Simulation summary

Crystal & System & Functional & Remark & Result \\
\hline
V_O at the 180° (010) domain wall in orthorhombic Pca2_1 HfO$_{2}$ & with the tetragonal pattern reversed and the polar layers in register, which is locally Pbca, at +1% biaxial strain across the polar axis, charge +2, defect at (0.25, 0.75, 0.25) of the non-polar parent's cell, 3-fold O site, one defect per 53 Å² of wall, wall moving with oxygen crossing the cation plane & HSE06 on r2SCAN+rVV10 geometries & not checked against measurements; uncorrected for its images' field, which can attract the wall & barrier for the wall to step through the defect (easier direction) 1.075 eV; barrier for the wall to step through the defect (harder direction) 1.133 eV; highest overall climb for the wall to pass the defect (easier direction) 1.301 eV; highest overall climb for the wall to pass the defect (harder direction) 1.301 eV \\
Y_Hf–V_O pair at the 180° domain wall lying in the (110) plane of the polar o-phase (Pca2₁) of Hf$_{0.5}$Zr$_{0.5}$O$_{2}$ & tetragonal pattern inverted, polar layers aligned, layer-by-layer cation ordering along c, defect charge q = +1, located at (0, 0, 0) and (0.25, -0.25, 0.25) of the non-polar parent cell, 3-coordinate O site, one defect per 74 Å² of wall, oxygen crossing the cation plane as the wall moves & PBEsol on r2SCAN+rVV10 geometries & not checked against measurements; depends on the cell's width; a lower path may be missing; an upper bound; uncorrected for its images' field, which can attract the wall & barrier for the wall to step through the defect (easier direction) 0.222 eV; barrier for the wall to step through the defect (harder direction) 1.036 eV; highest overall climb for the wall to pass the defect (easier direction) 1.174 eV; highest overall climb for the wall to pass the defect (harder direction) 1.174 eV \\
Mg substituting for Hf at the 180° domain wall on (100) in ferroelectric orthorhombic (Pca2_1) HfO$_{2}$ & tetragonal distortion reversed and polar layers not offset, charge -2, defect at fractional (0, 0, 0) of the non-polar parent cell, one defect per 51 Å² of wall, wall migrating with O moving across the cation plane & PBEsol on r2SCAN+rVV10 geometries & not checked against measurements; uncorrected for its images' field, which can attract the wall & barrier for the wall to step through the defect (easier direction) 0.028 eV; barrier for the wall to step through the defect (harder direction) 0.499 eV; highest overall climb for the wall to pass the defect (easier direction) 0.431 eV; highest overall climb for the wall to pass the defect (harder direction) 0.499 eV \\
Cr substituting for Hf at the 180° domain wall on (010) in ferroelectric orthorhombic (Pca2_1) Hf$_{0.5}$Zr$_{0.5}$O$_{2}$ & tetragonal distortion in antiphase across a Pbca-like boundary, polar layers not offset, cation planes alternating along the c axis, net charge -1, defect at nonpolar parent coordinates (0, 0, 0), 53 Å² of boundary per defect, boundary motion with O traversing the cation plane & PBEsol on r2SCAN+rVV10 geometries & not checked against measurements; uncorrected for its images' field, which can attract the wall & barrier for the wall to step through the defect (easier direction) 0.646 eV; barrier for the wall to step through the defect (harder direction) 0.782 eV; highest overall climb for the wall to pass the defect (easier direction) 0.872 eV; highest overall climb for the wall to pass the defect (harder direction) 0.883 eV \\
a proton bound to N at the 180° domain wall on (21-30) in wurtzite AlN & an IDB* with a kink every 2½ cells, whose step moves those kinks, charge +1, one defect per 123 Å² of wall & r2SCAN on r2SCAN+rVV10 geometries & not checked against measurements; a lower path may be missing; uncorrected for its images' field, which can attract the wall & barrier for the wall to step through the defect (easier direction) 0.993 eV; barrier for the wall to step through the defect (harder direction) 0.994 eV; highest overall climb for the wall to pass the defect (easier direction) 2.045 eV; highest overall climb for the wall to pass the defect (harder direction) 2.111 eV \\
B in place of Ga at the 180° domain wall on (11-20) in wurtzite GaN & the armchair inversion boundary, charge 0, one defect per 114 Å² of wall, wall moving held flat & r2SCAN+rVV10 & not checked against measurements & barrier for the wall to step through the defect (easier direction) 2.245 eV; barrier for the wall to step through the defect (harder direction) 2.245 eV; highest overall climb for the wall to pass the defect (easier direction) 2.519 eV; highest overall climb for the wall to pass the defect (harder direction) 2.519 eV; barrier for the same area of wall without the defect 2.263 eV \\